Simulation summary

r2SCAN+rVV10 run on wurtzite ZnO(0001) capacitor with short-circuited Au(111) electrodes, t_FE = 8 cation layers, Au (FCC) strained to match the FE, single domain, abrupt metal/FE interfaces (remark: not checked against measurements; an electrode reconstructed; carriers spilled into the film in r2SCAN+rVV10, so barriers and fields reflect a pinned band edge, not the interface) finished: out-of-plane polarization at the film center normalized to the bulk value = 98 %
r2SCAN with HSE06 band edges run on anatase TiO2 (I41/amd), interstitial Li (remark: a lower state may be missing) finished: highest stable defect charge state = 1 e, lowest thermodynamically stable charge state = 0.00 e
RPBE//rev-vdW-DF2 run on formation of Ta(HCl)(NH2)Cl* from Ta(NH3)Cl2* on the N-terminated (10-11) facet of ε-phase TaN (remark: this method puts whole depositions too far uphill) finished: reaction energy for separately adsorbed reactants and products = 1.25 eV
r2SCAN + Boltzmann transport with a constant mean free path run on AlLi2Rh (No. 216), geometry optimized at the r²SCAN level (remark: this method missed its lab check; the mean Hall coefficient's sign depends on the scattering that is assumed; the bands' parts of the mean Hall coefficient nearly cancel, so unequal scattering could change even its sign) finished: low-field Hall coefficient R_0 at T = 295 K = -0.237 ×10⁻¹⁰ m³/C
ωB97M-V/SMD//B3LYP-D4 run on aqueous cleavage of the Si-C bond of Si(OH)3-C2H5 (a cluster model of a low-k film, as made or after a plasma) by HF, 3 added explicit waters, c(etchant) = 1 mol/L, along the associative path (remark: this method missed its lab check) finished: Gibbs energy of activation at 25 °C taken as the largest increase from the reactants or any preceding minimum = 161.6 kJ/mol, log10 of the Eyring rate constant per bond (s⁻¹) at 25 °C and 1 M etchant = -15.5, log_10 of the second-order transition-state theory rate constant per bond in M⁻¹ s⁻¹ (25 °C, dilute limit) = -15.5
HSE06 ΔSCF on r2SCAN+rVV10 geometries run on clean (-111) face of ZrO2 in the monoclinic phase, C atom (in C3H9Si; bonded to 3 H and Si; one of 3 alike) of reacted SiMe3Cl (split into C3H9Si (on O) and Cl (on Zr)), 0.75 nm⁻² coverage (remark: not checked against measurements; other products may be lower) finished: C 1s BE shift referenced to C attached to 3 H and one Si in chlorotrimethylsilane vapor = -0.74 eV
HSE06 run on Ge(001) with an overlayer of Al2O3, Al atom (bonded to 4 O at 1.72 to 1.78 Å; 5.6 Å into the amorphous Al2O3 from the interface) in a stack (remark: one small model of the interface) finished: q_Al (IAO, ground state) = 1.33 e
transition-state theory on r2SCAN+rVV10 run on organosilicate glass (SiCOH) with CH3/Si = 1 (Si22C22O33H66 model), one HCl molecule, bottleneck of one cell, d(center–nearest atom) = 1.96 Å in the unperturbed host, guest–host d_min = 1.68 Å for H···O (remark: not checked against measurements; the glass is a bond-switching model; one of the path's saddles is unconfirmed, so the barrier may be too low; a lower path may be missing; uncertain by an order of magnitude or more; a real film may be far more permeable) finished: log10 P at 200 °C for that cell (dilute-gas permeability P in mol/(m·s·Pa)) = -16.0, log10 P at 400 °C for that cell (dilute-gas permeability P in mol/(m·s·Pa)) = -15.8
RPBE//rev-vdW-DF2 run on the reaction ring-C6* → chain-C6* on Mo(110), chain-C6: a chain of bare carbon atoms, ring-C6: a ring of bare carbon atoms (remark: not checked against measurements) finished: reaction energy for separately adsorbed reactants and products = -1.17 eV
scalar-relativistic CCSD(T) run on isolated Ni⁰–Ru⁰ atom pair, lowest-energy state found, zero impact parameter, as a function of c.m. collision energy (remark: not checked against measurements) finished: internuclear separation at closest approach for E = 1 eV = 1.695 Å, internuclear separation at closest approach for E = 3 eV = 1.617 Å, internuclear separation at closest approach for E = 10 eV = 1.447 Å, internuclear separation at closest approach for E = 1000 eV = 0.604 Å, internuclear separation at closest approach for E = 3000 eV = 0.4295 Å
r²SCAN run on amorphous Ga2O3, O atom (bonded to 3 Ga at 1.86 to 1.89 Å) (the highest in coupling of 3 such), non-defective cell, melt-quench realization 1 (remark: such values missed their lab check; a learned potential made the glass) finished: NQCC C_Q for ¹⁷O = 6.84 MHz, asymmetry η_Q of the quadrupole coupling tensor = 0.21
HSE06-D3(BJ)//r2SCAN+rVV10 run on chlorine-passivated silicon (001) 2×1 surface at +1.5% strain parallel to the surface, reaction H(g) + Cl* → HCl(g) (abstraction by a radical) at a surface Si atom, surface cell area 2.44 nm² (remark: r2SCAN+rVV10 missed its lab check on barriers) finished: transition-state energy relative to the adsorbed state = 0.35 eV, transition-state energy relative to the separated reactants = 0.34 eV, reverse activation barrier measured from the adsorbed final state = 0.84 eV, E_a,overall incl. desorption (largest energy increase from any state to a later one) = 0.35 eV
harmonic transition-state theory on optB88-vdW//rev-vdW-DF2 run on breakup of surface-bound SiBrI2 into surface-bound SiBrI and I fragments on (021)-oriented, Si-terminated C49 TiSi2 (crystal axes chosen so that a < c < b) (remark: the same calculation in rev-vdW-DF2 missed its lab check on barriers; the surface itself rearranges; an adsorbate has partly split; further bonds break past the saddle) finished: base-10 logarithm of the forward reaction rate constant in s⁻¹ at 200 °C = 11.5, base-10 logarithm of the forward reaction rate constant in s⁻¹ at 300 °C = 11.7, base-10 logarithm of the forward reaction rate constant in s⁻¹ at 400 °C = 11.8
DD-PBE0 on HSE06 geometries run on GaInO4Zn (No. 10), fluorine interstitial next to a substitutional silicon impurity at the gallium site (F_{i}–Si_{Ga}), Ga and Zn ordered in rows, charge +1, spin 1/2, about C1 symmetry, nucleus: Ga with 4 O at 1.82 to 1.86 Å, 1.82 Å from the atom with the most spin (remark: a lower, rearranged state exists) finished: nuclear quadrupole coupling constant (NQCC) of gallium-69 = -16.7 MHz, N↑ − N↓ in the atom's Voronoi cell = -0.009 electrons
r²SCAN run on interstitial F at the metastable form of the coincidence interface of C54 TiSi2(001) with N-terminated wurtzite AlN(000-1), solute density one per 0.79 nm², 4:9 coincidence cell, 0.1° rotation, AlN strained by 2.5% and 1.9%, cell setting with a shortest and c longest (remark: not checked against measurements; an idealized interface, with no sites tried inside the AlN; the clean interface may be only metastable; a lower, rearranged form on a fracture surface isn't counted; the conductor would break within itself first; includes a transfer of charge that parted faces wouldn't have) finished: E_FS^seg, bulk TiSi2 interstitial site to AlN fracture surface (negative if bound) = -2.28 eV
rev-vdW-DF2//r2SCAN+rVV10 run on β-Si3N4(0001) with 6.0 NH2 and 6.0 NH per nm², reaction N-H* + Si2Cl6 → N-Si(SiCl3)Cl2* + HCl (first ligand exchange; SiCl3 = trichlorosilyl), 1.50 nm² cell (remark: r2SCAN+rVV10 missed its lab check on barriers; other bonds change too) finished: reverse activation barrier measured from the adsorbed final state = 1.09 eV, E_a,overall incl. desorption (largest energy increase from any state to a later one) = 0.85 eV